| formula | system | functional | remark | log K for binding at 25 °C |
|---|---|---|---|---|
| reaction [Cu(H2O)4]⁺ + C2H2N3⁻ ⇌ [Cu(C2H3N3)(OH)] + 3 H2O in aqueous solution | ligand, in any protonation state: 1,2,4-triazole | r2SCAN-D4/SMD//B3LYP-D4 with 12 explicit outer waters | the same calculation in ωB97M-V/SMD missed its lab check; the method's mean absolute error on like measurements is 1.9 log units | 8.4 |
| [Co(NH3)(H2O)5]³⁺(aq) + NH3(aq) ⇌ [Co(NH3)2(H2O)4]³⁺(aq) + H2O | - | PBE0-D3(BJ)/SMD//B3LYP-D4 with 12 explicit outer waters | the same calculation in ωB97M-V/SMD missed its lab check; the method's mean absolute error on like measurements is 2.2 log units | 8.8 |